First-principles data

[RPBE] Mo monomer on Pd(111) (remark: the same calculation in r2SCAN+rVV10 missed its lab check on metal adatoms; functionals disagree on its spin; the slab's magnetism may be an artefact): Eb of the adatom relative to the free atom (negative = bound) = -3.292 eV
[RPBE] a single Ru adatom on one layer of pseudomorphic Co on Ru(0001) (remark: the same calculation in r2SCAN+rVV10 missed its lab check on metal adatoms; the adatom is metastable, as it's lower once it enters or rearranges the surface; it's partly embedded in the top layer; functionals disagree on its spin; the added element's arrangement is assumed): Eb of the adatom relative to the free atom (negative = bound) = -4.436 eV
[RPBE] single Pt adatom on a 1-ML pseudomorphic Pt film on W(110) (remark: the same calculation in r2SCAN+rVV10 missed its lab check on metal adatoms; the added element's arrangement is assumed): Eb of the adatom relative to the free atom (negative = bound) = -3.924 eV
[r2SCAN+rVV10] individual Cu ad-atom on Cu(111) whose topmost layer has one in four atoms replaced by In (remark: this method missed its lab check on metal adatoms; the added element's arrangement is assumed): Eb of the adatom relative to the free atom (negative = bound) = -3.348 eV
[r2SCAN+rVV10] individual Ir ad-atom on Ir(111) whose topmost layer has one in four atoms replaced by Pb (remark: this method missed its lab check on metal adatoms; a lower site may have been missed; the adatom is metastable, as it's lower once it enters or rearranges the surface; the added element's arrangement is assumed): Eb of the adatom relative to the free atom (negative = bound) = -5.302 eV
[r2SCAN+rVV10] isolated Ru adatom on 2 ML of pseudomorphic W on Ta(110) (remark: this method missed its lab check on metal adatoms; the added element's arrangement is assumed): Eb of the adatom relative to the free atom (negative = bound) = -6.455 eV
[r2SCAN+rVV10] a single Ag adatom on bare NiSi(010), in the setting Pnma, whose b is the shortest axis (remark: this method missed its lab check on metal adatoms; the thin slab distorts; the surface is metastable, as it has a lower form): Eb of the adatom relative to the free atom (negative = bound) = -3.114 eV
[RPBE] Pd monomer on Mo(110) (remark: the same calculation in r2SCAN+rVV10 missed its lab check on metal adatoms): Eb of the adatom relative to the free atom (negative = bound) = -3.770 eV
[RPBE] single Cl adatom on uncoated TiN(100) (remark: not checked against measurements; the program warned about an electronic state): Eb of the adatom relative to the free atom (negative = bound) = -3.591 eV
[r2SCAN+rVV10] Cl monomer on Pt(111) (remark: not checked against measurements; the program warned about an electronic state): Eb of the adatom relative to the free atom (negative = bound) = -2.995 eV
[RPBE] isolated Mo adatom on 2 ML of pseudomorphic Cu on Co(0001) (remark: the same calculation in r2SCAN+rVV10 missed its lab check on metal adatoms; the added element's arrangement is assumed): Eb of the adatom relative to the free atom (negative = bound) = -2.070 eV
[RPBE] Cu monomer on Ti(0001) (remark: the same calculation in r2SCAN+rVV10 missed its lab check on metal adatoms): Eb of the adatom relative to the free atom (negative = bound) = -3.039 eV
[rev-vdW-DF2] single Pd atom adsorbed on Si(111) with a monolayer of H (one atop each top-layer Si atom) (remark: the same calculation in r2SCAN+rVV10 missed its lab check on metal adatoms; it lies within the top layers, so is no ordinary adatom): Eb of the adatom relative to the free atom (negative = bound) = -3.032 eV
[rev-vdW-DF2] a single Rh adatom on monolayer MoS2 (remark: the same calculation in r2SCAN+rVV10 missed its lab check on metal adatoms): Eb of the adatom relative to the free atom (negative = bound) = -3.281 eV
[r2SCAN+rVV10] isolated Rh adatom on Rh(111) with 0.25 ML I (remark: this method missed its lab check on metal adatoms; the slab's magnetism may be an artefact; the added element's arrangement is assumed): Eb of the adatom relative to the free atom (negative = bound) = -4.517 eV